Ba₂CrCuO₆ (P2) / r²SCAN+U / theoretical density 5.12 g cm⁻³ / energy relative to competing phases 157 meV atom⁻¹
Hf₅In₄Rh₂ (Pbam) / r²SCAN / net spin moment 0.0 μ_B/atom
CoO₃Tc (R3c) / r²SCAN+U / E_form -1.6 eV per atom
Cs3Rb3Br4Cl2 (C2/m) / GGA-PBE / volume per atom 45 A^3/atom
SbTeI (P3m1) / r²SCAN+rVV10 / static εr 36
Cl₄CoK₂ (P2₁/m) / r²SCAN / theoretical density 2.31 g cm⁻³ / energy relative to competing phases -12 meV atom⁻¹ / cohesive energy of the solid 3.41 eV per atom
B₂TaW₃ (Fmm2) / r²SCAN / bulk modulus B 323 GPa
Al₂Mn₃O₈ (P-1) / r²SCAN / theoretical density 4.65 g cm⁻³ / cohesive energy of the solid 5.53 eV per atom